Calculated properties

Within r2SCAN meta-GGA, Gd-substituted polar orthorhombic HfO$_2$ with Gd on 6.25% of cation sites and 1.56% of the O sites vacant to compensate it ((111) film at +3% biaxial strain, one quasi-random Hf30Gd2O63 cell, uniform polarization reversal with oxygen crossing the cation planes, through Pbcm) (remark: not checked against measurements) is found to have a switching barrier of 193.8 meV per formula unit, an energy of the reversed state relative to the start, with the dopants left in place of -2.5 meV per formula unit and a spontaneous polarization (half the charge switched along c) of 76.9 μC/cm².
O-deficient orthorhombic Pca2_1 ZrO$_2$ with uncompensated vacancies on 1.56% of the O sites ((111) film at 0% biaxial strain, Zr32O63 cell, uniform polarization reversal through the tetragonal structure) was studied in DFT-LDA (remark: not checked against measurements), where its switching barrier equals 39.4 meV per formula unit, its energy of the reversed state relative to the start, with the dopants left in place equals 0.2 meV per formula unit and its spontaneous polarization (half the charge switched along c) equals 57.6 μC/cm².
Ba-substituted polar orthorhombic ZrO$_2$ with Ba on 6.25% of cation sites and 3.12% of the O sites vacant to compensate it ((111) film at 0% biaxial strain, one quasi-random Zr30Ba2O62 cell, lowest unconstrained path found for polarization reversal in 32 formula units) was studied in HSE06 on r2SCAN+rVV10 geometries (remark: not checked against measurements), where its switching barrier equals 32.6 meV per formula unit.
cation-codoped polar orthorhombic HfO$_2$ containing La (6.25% of cation sites) and Nb (6.25% of cation sites) ((001) film at +2% biaxial strain, one quasi-random Hf28La2Nb2O64 cell, uniform polarization reversal with oxygen crossing the cation planes, through Pbcm) was studied in DFT-LDA (remark: not checked against measurements), where its switching barrier equals 150.8 meV per formula unit, its energy of the reversed state relative to the start, with the dopants left in place equals 1.1 meV per formula unit and its spontaneous polarization (half the charge switched along c) equals 69.8 μC/cm².